| Compound | Symmetry | Theory | Remark | ΔH$_{mix}$ relative to PbBrI (P21/m) and PbBrCl (P21/m) [meV/atom] |
|---|---|---|---|---|
| Pb$_2$Br$_2$ICl | #6 | PET-OMAD-S (machine-learned potential) | doubtful: it includes the strain energy of another functional's geometry | 14.74 |